Computed values

Ta-site vacancy at the Si/Ta-terminated surface of the CuAl$_{2}$-type Ta$_{2}$Si(110) slab, ideal cut, lowest-energy termination
functional: PBEsol
remark: the same calculation in r2SCAN missed its lab check on pure metals' adatoms; a lower path may exist; this ideal face wouldn't be stable in equilibrium
migration barrier (across [001]): 5.05 eV
activation energy of diffusion, formation plus migration (across [001], stoichiometric crystal at 300 °C): 5.22 eV